trigonal Sn7Si5 in #156, +2.4% uniaxial deformation along [11-20] by PBEsol => lattice parameter a 4.238 Å, length of lattice vector c 21.39 Å, density ρ 4.765 g/cm³, average nearest-neighbor distance ⟨dNN⟩ 2.590 Å, shortest Sn–X distance (X in the first shell) 2.601 Å, largest Sn–ligand distance in the first coordination shell 2.789 Å
hexagonal CdSiN2 in #187 by r2SCAN+D3(BJ) => D(E) averaged from about 0.2 eV below to about 0.2 eV above EF 0.443 states/eV per atom, average Fermi velocity 4.076 10⁵ m/s